1. LaAl (Cmcm): DFT-HSE06 density of electronic states g(E) within roughly 0.4 eV on either side of the Fermi level 0.487 states/eV per atom
2. In3Al5N7P (P3m1), neutral In-on-Al antisite defect (In(Al)) (site 5 of 5), 48-atom cell: DFT-PBEsol density of electronic states g(E) within roughly 0.4 eV on either side of the Fermi level 0.154 states/eV per atom
3. Hf4SiN3 (P63/mmc), S atom occupying a N lattice site (S(N)) (site 1 of 2), 1 in 18: HISS (remark: doubtful: the k-mesh, or the interpolation on it, may be too coarse) density of electronic states g(E) within roughly 0.4 eV on either side of the Fermi level 0.297 states/eV per atom
4. RuAgO4 (C2/c), Mn atom occupying a Ru lattice site (Mn(Ru)), 1 in 4: DFT-HSE06 density of electronic states g(E) within roughly 0.4 eV on either side of the Fermi level 0.196 states/eV per atom